First-principles data

According to r2SCAN+rVV10, Ti3C2Cl2 (space group P-3m1) has an atomic volume of 14 Å³/atom.
According to r²SCAN, B-Ta2O5 (space group C2/c) (temperature: 300) has a lattice thermal conductivity along the most conductive direction at 300 K (BTE, r2SCAN) of 11.66 W/mK, an isotropic average of the lattice thermal conductivity tensor at 300 K without isotopic disorder (phonon Boltzmann equation, r2SCAN meta-GGA) of 9.04 W/mK, a four-phonon contribution to the total scattering rate of heat-carrying phonons at 300 K (BTE, r2SCAN) of 4 % and a phonon MFP at 50% of cumulative κL at 300 K from the Boltzmann transport equation with r2SCAN of 39.2 nm.
According to HSE, Sr6Si2NH (space group C2/m) has a calculated band gap of 1.0 eV.
At the r2SCAN+rVV10 level, NaLiF2 (space group R3m) shows a calculated band gap of 7.1 eV.
According to time-dependent r2SCAN, BeOsRuO (space group P3m1) has a position of the main maximum of −Im(1/ε) in TD-DFT of 30.3 eV.
At the r2SCAN+rVV10 level, SnThCl8 (space group C2) shows a magnetic moment per atom of 0.0 μB/atom.
According to DD-r2SCANH with spin-orbit coupling, ArAs2 (space group P63/mmc) has an energy by which the lowest direct gap exceeds the band gap with the DD-r2SCANH functional of 0.60 eV.
According to HSE, Ga2ZnGeN4 (space group I-42m) has a heat of formation of -0.4 eV/atom.
At the r²SCAN level, SrAg2SiSe4 (space group I222) shows a mass per unit volume of 5.34 g cm⁻³, a ΔE vs. competing phases of -21 meV/atom and a cohesive energy Ec of 3.66 eV/atom.
At the phonons alone in r2SCAN, at 300 K level, PdMgY (space group P-62m) shows an electron λ_mfp (300 K, r2SCAN) of 4.2 nm.
At the r²SCAN level, CsInO2 (space group R-3m) shows a heat of formation of -1.6 eV/atom.
According to GGA-PBE, Ga2LiSbO6 (space group R3) has an atomic volume of 10 Å³/atom.
According to r²SCAN, FeB-type YCu (space group Pnma) has a ρ(300 K) for 8 nm × 8 nm wire from r2SCAN of 58.2 μΩ-cm.
At the HSE level, ordered PbZr0.5Ti0.5O3 (space group R3) shows a calculated band gap of 3.8 eV.
At the r²SCAN level, Lu3In (space group Pm-3m) shows a mass per unit volume of 10.14 g cm⁻³, a ΔE vs. competing phases of 28 meV/atom, a cohesive energy Ec of 4.13 eV/atom and a DOS at the Fermi level of 0.94 per eV per atom.
According to HSE06+D3, NaBaBi (space group Pnma) has a magnetic moment per atom of 0.0 μB/atom.
Experimentally, TaH (phase not stated) has a density of 15.1 g/cm³ (298 K). According to GGA-PBEsol, tantalum monohydride (space group P3121) has a mass per unit volume of 15.05 g cm⁻³ and a DOS at the Fermi level of 0.27 per eV per atom.
According to GGA-PBEsol, ZnPt2Li (space group Fm-3m) has a square-wire resistivity ρ (w = 8 nm, T = 300 K) of 19.6 μΩ-cm.
According to r2SCAN+rVV10, caustic potash (space group Cmc21) has a magnetic moment per atom of 0.0 μB/atom.
According to HSE, ordered InSiTe1.5Se1.5 (space group R3) has a calculated smallest direct gap of 0.87 eV.
At the a learned potential, harmonic, on a structure that the potential relaxed and DFT didn't level, Sn3Rh2RuHf3 (space group P-62m) (element: Sn) shows a frequency of the softest zone-centre optic mode with a machine-learning interatomic potential (negative when imaginary) of 87 1/cm, an ω_max(Γ) (MLIP, no LO-TO splitting) of 234 1/cm, a minimum phonon frequency over cell-doubling q-points with a machine-learned interatomic potential (negative values denote imaginary frequencies) of -160 1/cm, an imaginary soft-mode frequency from an ML potential (most negative value, 0 if none) of -160 1/cm and a highest phonon wavenumber calculated with a machine-learning force field of 241 1/cm.
According to r²SCAN, PaNdO4 (space group I41/amd) (remark: 4f moments left out) has a magnetic moment per atom of 0.0 μB/atom.
At the derived from a calculation of effective masses (r2SCAN on HSE06+D3's structure, without spin-orbit coupling) level, Ba3H4S5 (space group P-3m1) shows a r2SCAN hole effective mass averaged in the layer plane of 1.95 m_e.
At the r2SCAN, of the electrons alone, at long wavelengths level, sodium fluoroberyllate (space group P21/c) shows an index of refraction (n) of 1.352 and a birefringence Δn of 0.003.
At the vdW-DF-cx level, ScSI (space group Pmmn) shows an atomic volume of 29 Å³/atom.
According to r²SCAN, LuMgPd2 (space group P4/mmm) has a ⟨σ_abs⟩/V over the 700–1350 nm band for a small sphere in H₂O of 5.1 μm² per μm³ and a ⟨σ_abs⟩/V over the 400–700 nm band for a small sphere in H₂O of 31.5 μm² per μm³.
According to r²SCAN, Na2KB3O6 (space group C2) has an atomic volume of 12 Å³/atom.
According to HSE, V2SrLi2O7 (space group I4/mmm) has a calculated band gap of 1.2 eV.
When Na2SiO3 (Cmc21) is measured, the refractive index is 1.52 (at 589 nm). At the HSE06, on the structure from r2SCAN+rVV10, of the electrons alone, at long wavelengths level, Na2SiO3 (space group Cmc21) shows a n_HSE06 of 1.510 and an optical birefringence from the HSE06 hybrid functional of 0.016.
At the r²SCAN level, ScB2C (space group R-3m) shows a heat of formation of -0.5 eV/atom.
At the r2SCAN+rVV10 level, K2GaAlSi2 (space group P-6m2) shows a mass per unit volume of 2.34 g cm⁻³ and a cohesive energy Ec of 3.19 eV/atom.
At the r2SCAN+rVV10 level, LaBaNaH6 (space group P3) shows a heat of formation of -0.6 eV/atom.